DFT results

UHf2S6 (C2/m) | r2SCAN+rVV10 | theoretical layer gap of one spin: 2.24 eV